First-principles data

According to r2SCAN meta-GGA, Sr₂Cu(BO₃)₂ (C2/m, no. 12) has an electron density-of-states effective mass of 16 m_e, an effective DOS N_c (T = 300 K) of 1.6e+21 per cm³, an energy offset of the next same-spin conduction band of 2.89 eV, a m_h* of 8.5 m_e, a hole density-of-states effective mass of 14 m_e and a VB effective density of states at 300 K of 1.3e+21 per cm³. According to r2SCAN meta-GGA, Sc₅AsS₅ (C2/m, no. 12) has a width of the energy range where the principal components of Re ε differ in sign of 0.00 eV and an average interband dielectric loss factor ε″ over the 800–2500 nm band of 5.9. According to r2SCAN+rVV10, C7H6AgNO2 (Pna21) has an electron effective mass m* of 9.70 m_e. According to r2SCAN meta-GGA, YZr2Zn (P4mm) has a L* of 77, a CIELAB red-green coordinate a* of 5, a CIE b* of 2 and a colour coordinate C* (CIELAB) of 6. At the r2SCAN+rVV10 level, C₁₄H₂₀Co₃N₂₂O₁₀ (P1̄, no. 2) shows an effective mass of electrons at an angle of 10° to the crystallographic b axis of 41 m_e. According to r2SCAN+rVV10, CaCl₂·H₂O (Pnma, no. 62) has a number of electrons in occupied 2p states per O atom of 5.0, a band center ε_2p − E_VBM of occupied O states of -4.69 eV, a number of electrons in occupied 1s states per H atom of 0.3, a band center ε_1s − E_VBM of occupied H states of -7.25 eV, a number of electrons in occupied 3p states per Cl atom of 5.7 and a band center ε_3p − E_VBM of occupied Cl states of -1.22 eV. At the r2SCAN meta-GGA level, BaPdPtAs₂ (I4/mmm, no. 139) shows an elastic constant C11 of 141 GPa, an elastic constant C12 of 71.9 GPa, an elastic constant C13 of 66.6 GPa, an elastic constant C33 of 156 GPa, an elastic constant C44 of 44.3 GPa and an elastic constant C66 of 39.4 GPa. At the r2SCAN+rVV10 shifted to the HSE06 gap level, RbTl₂PaCl₈ (P2/m, no. 10) shows a refractive index extrapolated to infinite wavelength of 1.85, a clamped-ion dielectric permittivity ε(∞) of 3.41, a real part of the complex refractive index at 589 nm of 1.92, a long-wavelength birefringence of 0.082, a birefringence value (Δn) at λ = 589 nm of 0.105 and a direct optical absorption onset E_onset at 1 μm⁻¹ of 2.73 eV. According to r2SCAN meta-GGA, Sr₂YSbO₆ (P2₁/c, no. 14) has an elastic constant C44 of 79.2 GPa, an elastic constant C55 of 71.4 GPa, an elastic constant C66 of 89.0 GPa, an elastic constant C15 of -1.2 GPa, an elastic constant C25 of 5.3 GPa and an elastic constant C35 of -6.2 GPa. At the HSE06 hybrid DFT level, Sr₆Bi₃Sb (P2₁/c, no. 14) shows a computed smallest direct band-gap energy E_g,dir of 0.88 eV, a computed band gap with SOC of 0.55 eV and a computed lowest direct energy gap with spin–orbit effects of 0.55 eV. According to r2SCAN meta-GGA, Ti3RhIr2 (Cmmm) has a worst-axis ρ_0λ of 10.2 ×10⁻¹⁶ Ω m². According to r2SCAN meta-GGA, CaThSi₂O₇ (C2, no. 5) has a computed lowest direct energy gap with spin–orbit effects of 5.25 eV.